{"compound": "SnGa2BeP4", "space_group": "I-42m, #121", "method": "G₀W₀@r2SCAN (with r2SCAN's spin-orbit coupling added)", "calculated lowest direct energy gap at the G0W0 level including spin–orbit interaction [eV]": 2.13, "calculated direct QP gap minus fundamental QP gap (G_0W_0, SOC included) [eV]": 0.09}
{"compound": "SiO2", "space_group": "I-43m, #217", "method": "G₀W₀@r2SCAN", "calculated lowest direct energy gap at the G0W0 level including spin–orbit interaction [eV]": 10.05, "calculated direct QP gap minus fundamental QP gap (G_0W_0, SOC included) [eV]": 0.20}